Calculated properties

| compound | case | functional | remark | reaction energy (each species adsorbed separately) [eV] |
|---|---|---|---|---|
| BF2* dissociation to BF* + F* at the (100) surface of rhodium | - | optB88-vdW//rev-vdW-DF2 | not checked against measurements | 0.19 |
| bond cleavage in SiH2Cl2* giving SiHCl2* + H* on Si-terminated C54-TiSi2(111) after preadsorption of 5.9 I atoms nm⁻² | cell cross-section 1.36 nm^2 | RPBE//rev-vdW-DF2 | not checked against measurements; the surface itself rearranges; the layer rearranges into a lower form than its reference; an adsorbed state may be short-lived; the layer has a lower arrangement that the search missed | 1.20 |
| transfer of CH3C(O)CHC(CH2)O from adsorbed Ni(CH3C(O)CHC(CH2)O) onto the Al-terminated NiAl(100) surface leaving Ni as an adatom | - | optB88-vdW//rev-vdW-DF2 | this method puts whole depositions too far uphill | -0.43 |